Crystal  Space group  Case  Theory  Wave-like tunneling fraction of the lattice thermal conductivity at 300 K from the Boltzmann transport equation in r2SCAN with the mass of one element altered [%]  r2SCAN BTE 4ph share of heat-carrying phonon scattering at T = 300 K with mass substitution on one element [%]  Λ$_{50}$ at 300 K (phonon BTE, r2SCAN, mass of one element changed) [nm]  Lattice thermal conductivity along the a axis at 300 K from the Boltzmann transport equation in r2SCAN with the atomic mass of one element changed [W/m·K]  κ$_L$ along b at 300 K (r2SCAN, phonon BTE, modified mass for one element) [W/m·K]  Lattice thermal conductivity along the c axis at 300 K (BTE, r2SCAN, one element's mass modified) [W/m·K]
Ag2In2TeS3  C2  temperature: 300, mass of: In, mass: 69.7  Boltzmann equation in r2SCAN, with In's mass set to 69.7  13.90  28.9  22.4  0.86  0.66  0.84